Hf on Al's site next to Zr on Al's site in wurtzite AlN [P63mc] (charge +1, spin 1/2, about C1 symmetry, nucleus: Hf with 4 N at 2.03 to 2.08 Å, part of the defect, 3.05 Å from the atom with the most spin) was studied in r2SCAN on HSE06 geometries (remark: hardly checked against measurements for such a metal; the isotropic part lacks core polarization), where its isotropic ¹⁷⁷Hf hyperfine coupling a equals 43.3 MHz and its axial ¹⁷⁷Hf hyperfine coupling b (A∥ = a + 2b) equals 23.3 MHz. An ordered monolayer of the alcohol C4H10O (R-OH → RO* + ½ H2, R = butyl) on clean Rh(111) was studied in BEEF-vdW on rev-vdW-DF2 geometries (remark: this kind of calculation missed its lab check), where its packing density with the lowest energy per molecule (out of 4.02, 4.6 and 5.36) equals 4.02 molecules/nm². The reaction O(surface) + F2(g) → 2 F(surface) + 1/2 O2(g) on rearranged form of fluorinated α-Al2O3(1-102), with terminal F and bridging F, after replacing 4.9 O per nm² by 2 F each (1.22 nm² cell) was studied in rev-vdW-DF2//r2SCAN+rVV10 (remark: not checked against measurements; a rebuilt layer, which a real surface needn't reach), where its mean reaction energy (from zero up to this coverage) equals -4.50 eV. Within HSE06 ΔSCF on r2SCAN+rVV10 geometries, a Ga atom (in C4H11GaN2; bonded to 2 N, and to 2 O of the surface) of the adsorbed product of the step O-Ga(NMe2)2* + H → O-Ga(NMe2)(NMeCH2)* + H2 (earlier: Ga(NMe2)3 monomer binds at O-H and loses NMe2 as HNMe2) on (101)-oriented α-cristobalite SiO₂ with a single-silanol surface concentration of 4.9 × 10¹⁴ cm⁻² (θ = 0.61 nm⁻²) (remark: its lab check passed, but had no case like this; its calibration, in a metal, may not carry over; the product may have lower forms) is found to have a core-level Ga 2p3/2 binding energy (from the vacuum level of the adsorbate-free surface, calibrated to one measured line) of 1123.72 eV. Ni substituting for Al at the Σ3 (112)[1-10] symmetric tilt grain boundary in L12 Al3Sc (1.22 solute atoms per nm²) was studied in r2SCAN, where its shortest Ni-Al distance equals 2.50 Å, its shortest Ni-Sc distance equals 2.75 Å, its Bader charge of the Ni solute equals -1.62 e and its expansion normal to the boundary, relative to the clean one equals -0.07 Å. N_O with added H near the a-Al₂O₃/a-InGaZnO₄ interface (6.6 Å deep in a-InGaZnO₄, measured from interface 2) was studied in TASK (remark: one site in one model; the passivant doesn't stay bonded at the defect; includes a wider rearrangement of the stack; an unsure charge correction; its depth differs with its charge; the same calculation in HSE06 missed its lab check), where its transition level above valence band of amorphous InGaZnO4 (+6/0) equals 1.01 eV. Be substituting for Ga neighboring a vacancy on the As sublattice in GaAs (charge 0, atom: Ga with 3 As at 2.50 to 2.62 Å and 1 Ga at 2.94 Å, 2.0 Å from the defect) was studied in PBEsol ΔSCF on r2SCAN geometries (remark: such values missed their lab check, which had only other elements; one k-point can split like atoms by about 0.3 eV), where its core-level Ga 2p binding-energy shift (relative to the perfect crystal) equals -0.18 eV. A C atom (bonded to H, 2 C and Ru; C-C 1.44 to 1.49 Å, C-Ru 2.22 Å; one of 2 alike) of intact adsorbed Ru(EtCp)2 on bare Ge(100), with buckled dimers (p(2×2)) (coverage 0.78 per nm²) was studied in r2SCAN ΔSCF on r2SCAN+rVV10 geometries (remark: its lab check passed, but had no case like this; partly dissociated, with a bond stretched by over 18%), where its core-level C 1s binding energy (from the vacuum level of the adsorbate-free surface, calibrated to one measured line) equals 288.98 eV. Within HISS, Sr on Ga's site in beta-Ga2O3 [C2/m] (on the Ga site with 6 O neighbours at a mean 2.00 Å, net spin 1 μB at charge +2 and 2 μB at charge +1) (remark: the same atoms are lower as another defect; the spin is unsure; may be a broken-symmetry spin state; the host also self-traps holes; such barriers missed their lab check, and real ones can be far lower) is found to have a classical capture barrier from the configuration-coordinate curves (hole capture at charge +1) of 0.07 eV and a Marcus capture barrier (hole capture at charge +1) of 0.08 eV. the decomposition of SiHCl₃* to SiCl₃* + H* over silicon-terminated Mo₃Si(110) with preadsorbed fluorine (14.8 atoms/nm²) (surface cell area 1.35 nm²) was studied in RPBE//rev-vdW-DF2 (remark: the surface itself rearranges; the layer rearranges into a lower form than its reference; the layer has a lower arrangement that the search missed; counts from the reactant's rearranged layer; the top may be too high, as its layer is in a higher form than the reactant's; may include a further rebuilding of the surface; the barrier may be too low, as DFT didn't follow the whole path; the reactant is unbound in this method, so this means little), where its activation barrier from the adsorbed reactant equals 2.63 eV. Within HSE06, Cl substituting for O neighboring N substituting for O in cuprite (Cu₂O) (lowest-energy configuration for each charge state) (remark: the supercell may bias an open shell's anisotropy; not checked against measurements) is found to have a change in formation energy at a hydrostatic volume change of -1.5% (charge +1, Fermi level at the valence band top) of 159 meV, a change in formation energy at a hydrostatic volume change of +1.5% (charge +1, Fermi level at the valence band top) of -174 meV, a change in formation energy at -2% biaxial strain in the (001) plane in the most favourable orientation (charge +1, Fermi level at the valence band top) of 71 meV, a change in formation energy at +2% biaxial strain in the (001) plane in the most favourable orientation (charge +1, Fermi level at the valence band top) of 5 meV, a change in formation energy at -1% strain under uniaxial stress along [110] in the most favourable orientation (charge +1, Fermi level at the valence band top) of 19 meV and a change in formation energy at +1% strain under uniaxial stress along [110] in the most favourable orientation (charge +1, Fermi level at the valence band top) of -11 meV. Within G0W0@ωB97X-D3(BJ)//ωB97X-D3(BJ), gaseous WO2(NMe2) (name: (dimethylamido)dioxotungsten) (remark: not checked against measurements) is found to have a binding energy of occupied level 13 (counted from the highest, with levels of like energy grouped) of 16.7 eV, a binding energy of occupied level 14 (counted from the highest, with levels of like energy grouped) of 17.1 eV, a binding energy of occupied level 15 (counted from the highest, with levels of like energy grouped) of 21.3 eV, a binding energy of occupied level 16 (counted from the highest, with levels of like energy grouped) of 24.0 eV, a binding energy of occupied level 17 (counted from the highest, with levels of like energy grouped) of 27.2 eV and a binding energy of occupied level 18 (counted from the highest, with levels of like energy grouped) of 27.9 eV. Within PBEsol with spin–orbit coupling + Landauer transport, B at the symmetric Σ9 (114)[11̄0] tilt GB in Ir (fcc) (interstitial dopant, areal concentration 3.19×10¹⁸ m⁻²) (remark: the same calculation in r2SCAN missed its lab check on pure metals' clean boundaries; a lower structure may exist; may not be converged) is found to have a specific resistance added to the clean boundary's of -0.030 fΩ m², a specific resistance of 0.554 fΩ m², a mean electron reflection probability of 51.9 % and a Landauer conductance per area of 0.9368 ×10¹⁵ S/m². Within r2SCAN, an O atom (bonded to 4 Zn at 1.95 to 2.06 Å) in a-InGaZnO (In:Ga:Zn = 1:3:6) (defect-free, melt-quenched sample 6) (remark: such values missed their lab check; a learned potential made the glass) is found to have a quadrupole coupling C_Q of ¹⁷O of 2.56 MHz and a field-gradient asymmetry η of 0.73. Within PBE0-D3(BJ)/SMD//B3LYP-D4 with no outer waters, the aqueous conversion of [Cu(C6H4O2)2]³⁻ (roughly seesaw, singlet, ligand bound by 4 phenolic O) to [Cu(C6H4O2)2]³⁻ (T-shaped, singlet, ligand bound by 3 phenolic O) (ligand, in any protonation state: catecholate) (remark: not checked against measurements) is found to have a standard Gibbs energy change at 25 °C of -2.9 kJ/mol. An O atom (bonded to 2 In, 1 Ga and 1 Zn at 1.84 to 2.19 Å) in amorphous In-Ga-Zn oxide (In:Ga:Zn = 4:1:1) (defect-free, quenched sample 5) was studied in r2SCAN (remark: such values missed their lab check; a learned potential made the glass; the sign means little, as η is near 1), where its quadrupole coupling C_Q of ¹⁷O equals -2.46 MHz and its field-gradient asymmetry η equals 0.95. Within r2SCAN with HSE06 band edges, As substituting for Zn in MgZn₇Se₈ [F4̄3m] (ordered alloy, 4b site with 4 Se nearest neighbors at an average distance of 2.47 Å, chemical potentials set to those of the pure elements) (remark: not checked against measurements) is found to have a formation energy with Fermi level in mid gap of 2.90 eV and a most stable charge with Fermi level in mid gap of 1 e. cleavage of the Si–O bond in Si(CH₃)F₂-OSiH₃, a molecular model of low-k organosilicate glass, by the HF₂⁻ ion in water (plus 3 explicit H2O, etchant conc. 1 M, proceeding associatively on a path other than the lowest found) was studied in DLPNO-CCSD(T)/CBS//B3LYP-D4 plus ωB97M-V/SMD solvation (remark: this method missed its lab check; the vibrations don't confirm a saddle), where its Gibbs energy barrier at 25 °C (largest rise from the reactants or any minimum reached first) equals 54.5 kJ/mol. Bᵢ diffusion in Ni [Fm3̄m] (FM, p_B₂H₆ = p_H₂ = 1 bar, dilute approx., compound phases excluded) was studied in r2SCAN + harmonic transition-state theory on rescaled RPBE geometries and vibrations (remark: the same calculation in RPBE missed its lab check on diffusivities; this functional tends to overestimate metals' moments; beyond the dilute limit, so only a formal value), where its log10 of the permeability in atoms/(m s) (100 °C) equals 1.5, its log10 of the permeability in atoms/(m s) (400 °C) equals 13.5 and its log10 of the permeability in atoms/(m s) (800 °C) equals 19.2. Within r2SCAN ΔSCF on r2SCAN+rVV10 geometries, a C atom (in C2H6In; bonded to 3 H and In; C-In 2.17 Å) of reacted InMe3 (split into C2H6In (on In and P) and CH3 (on P)) on bare InP(110) (coverage 0.68 per nm²) (remark: its lab check passed, but had no case like this; other products may be lower) is found to have a core-level C 1s binding energy (from the vacuum level of the adsorbate-free surface, calibrated to one measured line) of 287.98 eV. the oxidation reaction between H₂O₂(aq) and the silicon-carbon bond of Si(OH)₂F-CH₃ (cluster representation of a low-permittivity organosilicate) (stepwise oxidation mechanism, 3 additional explicit waters, etchant concentration 1 mol/L) was studied in PBE0-D3(BJ)/SMD//B3LYP-D4 (remark: this method missed its lab check), where its Gibbs energy barrier at 25 °C (largest rise from the reactants or any minimum reached first) equals 142.1 kJ/mol and its log10 of the Eyring rate per bond in s⁻¹ (25 °C, 1 mol/L of etchant) equals -12.1. the second intermediate in the aqueous cleavage of the Ge-Ge bond of Ge(GeH3)2(OH)-GeH3 (a cluster model of germanium) by HF with H3O⁺ (3 further explicit waters, etchant at 1 mol/L, its parts already together, associative path; at this point: with the bond broken and a new group on the center) was studied in B3LYP-D4/C-PCM, where its Ge-Ge distance (bond to the leaving group) equals 4.387 Å, its Ge-F distance (new bond) equals 1.811 Å and its angle between the new bond and the bond to the leaving group equals 114 degrees. Y substituting for Zr neighboring Y substituting for Zr in zircon-type ZrSiO₄ (charge -1, spin 1/2, about Cs symmetry, nucleus: O with 1 Si at 1.68 Å and 2 Y at 2.34 to 2.47 Å, with the most spin) was studied in r2SCAN on HSE06 geometries (remark: in a test radical the isotropic part was over 25% off the all-electron value), where its isotropic ¹⁷O hyperfine coupling a equals -64.6 MHz and its axial ¹⁷O hyperfine coupling b (A∥ = a + 2b) equals -86.3 MHz. Within r2SCAN, diffusion of the pair of substitutional Sb and a vacancy on Si sites in bulk MnP-type NiSi (remark: not checked against measurements) is found to have a migration barrier of 1.48 eV.